- Mg(BC4N4)2·2H2O (I-42d, no. 122): r²SCAN+rVV10 shifted to the HSE06 gap refractive index for 589 nm light polarised normal to the c axis 1.58, refractive index along the c axis at 589 nm 1.57